{"formula": "WMoS2Se2", "sg": "#6", "xc": "PET-MAD-S 1.6+D3(BJ) (machine-learned potential)", "bulk modulus B0 [GPa]": 52}
{"formula": "MgCdZn6O8", "sg": "Imm2", "xc": "MACE-MPA-0 (machine-learned potential)", "bulk modulus B0 [GPa]": 105}
{"formula": "MoGeSi", "sg": "#107", "xc": "r2SCAN", "bulk modulus B0 [GPa]": 196}
{"formula": "CoIr", "sg": "#129", "xc": "SevenNet-l3i5 (machine-learned potential)", "bulk modulus B0 [GPa]": 212}